When TaPt₅ (C2/m) is calculated with HSE, the density of electronic states g(E) within roughly 0.2 eV on either side of the Fermi level is 0.429 states/eV per atom.

When TaIr₃Al₂ (P4/mmm) is calculated with optB86b-vdW, the density of electronic states g(E) within roughly 0.2 eV on either side of the Fermi level is 0.268 states/eV per atom.

We ran GGA-PBEsol on Ir₄PdNi (Amm2) and found that its density of electronic states g(E) within roughly 0.2 eV on either side of the Fermi level is 1.423 states/eV per atom.

When MgZn₃Se₂Te₂ (Cmmm) is calculated with GGA-PBEsol, the density of electronic states g(E) within roughly 0.2 eV on either side of the Fermi level is 0.333 states/eV per atom.

When YLuBi₂ (P4/mmm) is calculated with LDA, the density of electronic states g(E) within roughly 0.2 eV on either side of the Fermi level is 0.140 states/eV per atom.

When BaSr2RhO5 (Immm) is calculated with LDA (remark: doubtful: the average over energy may be far from the value at the Fermi level itself, and can even change the other way), the density of electronic states g(E) within roughly 0.2 eV on either side of the Fermi level is 0.449 states/eV per atom.

When ScAs (Pm3̄m) (constrained to the ScSb lattice) is calculated with rSCAN, the density of electronic states g(E) within roughly 0.2 eV on either side of the Fermi level is 0.654 states/eV per atom.

When Hf₄Ti₂SiGe₃ (Amm2) (+2.4% strain applied along the [100] axis) is calculated with GGA-PBEsol, the density of electronic states g(E) within roughly 0.2 eV on either side of the Fermi level is 0.905 states/eV per atom, the ΔE vs. the undeformed cell is 5.485 meV per atom and the uniaxial stress (tension positive) is 4.077 GPa.

We ran r²SCAN on MnNi₆Mg (P6̄m2) and found that its density of electronic states g(E) within roughly 0.2 eV on either side of the Fermi level is 0.654 states/eV per atom, its near-E_F spin polarization is -50.76 % and its largest single-site spin moment (m_max) is 3.674 μB.

When Co₆CuAg (Pmm2) is calculated with HSE (remark: doubtful: the cells may be in different spin or electronic states, so their differences needn't come from the stated change), the density of electronic states g(E) within roughly 0.2 eV on either side of the Fermi level is 0.300 states/eV per atom, the near-E_F spin polarization is -25.88 % and the largest single-site spin moment (m_max) is 2.160 μB.

We ran GGA-PBEsol on Nb₂Co₄Al₃ (P3̄m1) and found that its density of electronic states g(E) within roughly 0.2 eV on either side of the Fermi level is 0.660 states/eV per atom, its near-E_F spin polarization is 28.45 %, its Voigt–Reuss–Hill shear modulus is 51.92 GPa, its aggregate Young's modulus Y (VRH) is 142.4 GPa, its c11 is 312.4 GPa and its c12 is 137.6 GPa.

When TiV₃In₂Si₂ (P3m1) is calculated with r²SCAN, the density of electronic states g(E) within roughly 0.2 eV on either side of the Fermi level is 0.457 states/eV per atom, the near-E_F spin polarization is -7.07 % and the largest single-site spin moment (m_max) is 0.910 μB.

We ran GGA-PBEsol on Mn₂Fe₃Pd₃ (R3̄m) (remark: not the ground state) and found that its density of electronic states g(E) within roughly 0.2 eV on either side of the Fermi level is 0.856 states/eV per atom, its near-E_F spin polarization is -33.76 % and its largest single-site spin moment (m_max) is 3.334 μB.

We ran LDA on CoPt₃ (P4/nmm) and found that its density of electronic states g(E) within roughly 0.2 eV on either side of the Fermi level is 1.419 states/eV per atom, its near-E_F spin polarization is -10.53 %, its magneto-crystalline anisotropy energy per atom (positive values indicate an easy axis) is 0.102 meV per atom, its MAE density (easy axis if positive) is 1.192 MJ/m³ and its orbital moment m_orb of the most strongly magnetic element is 0.056 μB. Experimentally, Co0.25Pt0.75 (alloy, disordered fcc, Fm-3m) has a magnetic anisotropy constant of 0.25 MJ/m³ (perpendicular anisotropy energy, (111)-textured 200 Å-class film grown at 200 °C on Pt underlayer).

When Ni₃Fe (Pmmn) is calculated with AM05, the density of electronic states g(E) within roughly 0.2 eV on either side of the Fermi level is 0.891 states/eV per atom, the near-E_F spin polarization is -60.38 % and the largest single-site spin moment (m_max) is 2.703 μB. As measured, Ni3Fe (Cu3Au type (L1_2), Pm-3m) has an ordered moment of 2.97 μB (for Fe, 298 K, neutron diffraction and magnetization).

We ran r²SCAN on Hf₄Co₂NiPt (Pm) (at 20 GPa) and found that its density of electronic states g(E) within roughly 0.2 eV on either side of the Fermi level is 0.611 states/eV per atom.